First-principles data

triclinic Cu1 O3 Rh1 [P-1, #2] was studied in r²SCAN+U+rVV10, where its G equals 61 GPa and its elastic modulus equals 164 GPa. Within r2SCAN, CaLaMgTaO6 [P-1] is found to have a G of 84 GPa and an elastic modulus of 214 GPa.